Computed values

gas-phase dissociative electron attachment e⁻ + Si(OH)2(OMe)2 → Si(OH)2(OMe) + OCH3⁻; PBE0-D3(BJ)//ωB97X-D3(BJ) (remark: not checked against measurements); thermochemical threshold at 0 K: 3.63 eV
gas-phase dissociative ionization e⁻ + TaMeCl3 → TaMeCl2⁺ + Cl + 2 e⁻; ωB97M-V//ωB97X-D3(BJ) (remark: not checked against measurements); thermochemical threshold at 0 K: 11.79 eV